First-principles data

the Σ3 (112)[1-10] symmetric tilt grain boundary in CsCl-type RhAl with interstitial B (one solute atom per 0.87 nm²) was studied in RPBE (remark: not checked against measurements), where its E_seg at the most stable site, relative to a bulk RhAl interstitial site (negative = bound) equals -2.12 eV.